Simulation summary

gas-phase reaction Si(OiPr)4 + H2O → Si(OH)(OiPr)3 + iPrOH by PBE0-D3(BJ) (remark: not checked against measurements) => reaction enthalpy at 298 K 8.1 kJ/mol, reaction entropy at 298 K and 1 bar 51 J/(mol K)
the gas-phase reaction cyclo[C(CH3)CH2CH2CH2CH] → MeCpH + H2, MeCpH: 1-methylcyclopentadiene by ωB97M-V//PBE0-D3(BJ) (remark: not checked against measurements) => reaction enthalpy at 298 K 107.3 kJ/mol
the gas-phase reaction Ba(OMe)2 → BaH(OMe) + HCHO by PBE0-D3(BJ) (remark: not checked against measurements) => reaction enthalpy at 298 K 259.5 kJ/mol, reaction entropy at 298 K and 1 bar 133 J/(mol K)
gas-phase reaction Al(CH3)2I → Al(CH3)2 + I by r²SCAN-D4//PBE0-D3(BJ) (remark: not checked against measurements) => reaction enthalpy at 298 K 353.0 kJ/mol
gas-phase reaction WO2(OiPr)2 → WO2H(OiPr) + Me2CO by ωB97M-V//PBE0-D3(BJ) (remark: not checked against measurements) => reaction enthalpy at 298 K 163.7 kJ/mol, Gibbs energy of reaction at 298 K and 1 bar 106 kJ/mol, Gibbs energy of reaction at 500 K and 1 bar 66 kJ/mol, Gibbs energy of reaction at 700 K and 1 bar 26 kJ/mol
the gas-phase reaction SiH3(NHiPr) → SiH2 + iPrNH2 by ωB97M-V//PBE0-D3(BJ) (remark: not checked against measurements) => reaction enthalpy at 298 K 268.7 kJ/mol, Gibbs energy of reaction at 298 K and 1 bar 225 kJ/mol, Gibbs energy of reaction at 500 K and 1 bar 194 kJ/mol, Gibbs energy of reaction at 700 K and 1 bar 164 kJ/mol
the gas-phase reaction Al(C2H5)2(dmap) → AlH(C2H5)(dmap) + C2H4, dmap: 1-dimethylamino-2-propoxide by rev-vdW-DF2//PBE0-D3(BJ) (remark: the same calculation in ωB97M-V missed its lab check) => reaction enthalpy at 298 K 110.0 kJ/mol
gas-phase reaction Ir(MeCp)(CO)2 + NH3 → Ir(NH2)(CO)2 + MeCpH by r²SCAN-D4//PBE0-D3(BJ) (remark: not checked against measurements) => reaction enthalpy at 298 K 139.1 kJ/mol
the gas-phase reaction GaH2Me → GaH + CH4 by ωB97M(2)//PBE0-D3(BJ) (remark: not checked against measurements) => reaction enthalpy at 298 K 48.2 kJ/mol
gas-phase reaction Ir(hfac)(C2H4)2 + NH3 → Ir(NH2)(C2H4)2 + Hhfac, hfac: hexafluoroacetylacetonato by ωB97M(2)//PBE0-D3(BJ) (remark: not checked against measurements) => reaction enthalpy at 298 K 193.1 kJ/mol
the gas-phase reaction Hf(NMe2)3(StBu) → Hf(NMe2)3(SH) + Me2C=CH2 by ωB97M-V//PBE0-D3(BJ) (remark: not checked against measurements) => reaction enthalpy at 298 K 64.2 kJ/mol, Gibbs energy of reaction at 298 K and 1 bar 5 kJ/mol, Gibbs energy of reaction at 500 K and 1 bar -37 kJ/mol, Gibbs energy of reaction at 700 K and 1 bar -79 kJ/mol
the gas-phase reaction HI → H + I by CCSD(T)//PBE0-D3(BJ) (remark: not checked against measurements) => reaction enthalpy at 298 K 293.5 kJ/mol
CuCl + Si₂H₆ → CuH + SiH₃SiH₂Cl (gas-phase ligand exchange) by CCSD(T)//ωB97X-D3(BJ) (remark: not checked against measurements) => reaction enthalpy at 298 K 35.6 kJ/mol
gas-phase reaction Ru(C6H6) + Si(OH)3(Si(OH)3) → Ru(Si(OH)3)2(C6H6), second reactant: a molecular model of an oxygen vacancy, which is an Si-Si bond; surface modeled: silica by PW6B95-D3(BJ)//ωB97X-D3(BJ) (ωB97X-V for some structures) (remark: not checked against measurements; the new group bends back onto the metal, which a surface may not allow) => reaction enthalpy at 298 K -279.4 kJ/mol
gas-phase abstraction Ru(cymene)(chd) + OH → Ru(cyclo[C(CH(CH3)2)CHCHC(CH2)CHCH])(chd) + H2O, chd: 1,3-cyclohexadiene, cymene: p-cymene by ωB97M-V//ωB97X-D3(BJ) (remark: this method missed its lab check on transition metals' reaction enthalpies) => reaction enthalpy at 298 K -104.8 kJ/mol, Gibbs energy of reaction at 100 °C and 1 bar -107.5 kJ/mol, Gibbs energy of reaction at 200 °C and 1 bar -108.3 kJ/mol, Gibbs energy of reaction at 300 °C and 1 bar -109.1 kJ/mol, Gibbs energy of reaction at 400 °C and 1 bar -109.9 kJ/mol
gas-phase reaction MoCl4(NCMe)2 + H2 → MoHCl3(NCMe)2 + HCl, NCMe: acetonitrile by ωB97M-V//PBE0-D3(BJ) (remark: not checked against measurements) => reaction enthalpy at 298 K 92.2 kJ/mol, Gibbs energy of reaction at 298 K and 1 bar 83 kJ/mol, Gibbs energy of reaction at 500 K and 1 bar 78 kJ/mol, Gibbs energy of reaction at 700 K and 1 bar 73 kJ/mol
gas-phase reaction TiEtCl3 → TiHCl3 + C2H4 by r²SCAN-D4//PBE0-D3(BJ) (remark: not checked against measurements) => reaction enthalpy at 298 K 161.0 kJ/mol
gas-phase reaction Nb(OEt)5 + H2 → NbH(OEt)4 + EtOH by ωB97M(2)//PBE0-D3(BJ) (remark: not checked against measurements) => reaction enthalpy at 298 K 117.8 kJ/mol
gas-phase reaction Rh(MeCp)(cod) + NH3 → Rh(NH2)(cod) + MeCpH, cod: 1,5-cyclooctadiene by ωB97M-V//PBE0-D3(BJ) (remark: not checked against measurements) => reaction enthalpy at 298 K 213.5 kJ/mol, Gibbs energy of reaction at 298 K and 1 bar 199 kJ/mol, Gibbs energy of reaction at 500 K and 1 bar 188 kJ/mol, Gibbs energy of reaction at 700 K and 1 bar 176 kJ/mol
gas-phase reaction SiH3(NMe2) → SiH(NMe2) + H2 by CCSD(T)//PBE0-D3(BJ) => reaction enthalpy at 298 K 145.1 kJ/mol
silylation channel of the gas-phase NbF₅ + Si₂Cl₆ reaction leading to Nb(SiCl₃)F₄ + SiCl₃F by PW6B95-D3(BJ)//ωB97X-D3(BJ) (remark: not checked against measurements) => reaction enthalpy at 298 K 13.8 kJ/mol
gas-phase reaction SiI3OCH(CH2N(CH3)2)(CH3) → SiIOCH(CH2N(CH3)2)(CH3) + I2 by PBE0-D3(BJ) (remark: not checked against measurements) => reaction enthalpy at 298 K 219.9 kJ/mol, reaction entropy at 298 K and 1 bar 151 J/(mol K)
MoOCl₄ + Al(C₂H₅)₃ → MoO(C₂H₅)Cl₃ + Al(C₂H₅)₂Cl (gas-phase ligand exchange) by PBE0-D3(BJ)//ωB97X-D3(BJ) (remark: not checked against measurements) => reaction enthalpy at 298 K -103.3 kJ/mol
gas-phase reaction Mo(N(CH3)2)4 + SiH3NHSiH3 → Mo(N(SiH3)2)(N(CH3)2)3 + HN(CH3)2, second reactant: a molecular model of an imide bridge; surface modeled: silicon nitride by r²SCAN-D4//ωB97X-D3(BJ) (remark: not checked against measurements) => reaction enthalpy at 298 K -5.6 kJ/mol